V_C near the nitrided SiO2/4H-SiC interface on the polar faces, 0.8 Å into the 4H-SiC from interface 2, the C face, (000-1), of 4H-SiC against nitrided SiO2, at a site bonded to 1 O + 3 Si
functional: HISS
remark: one site in one model; the defect moves or rebonds away from this site; the same calculation in HSE06 missed its lab check
effective Hubbard correlation energy U of the defect at charge +1: -0.29 eV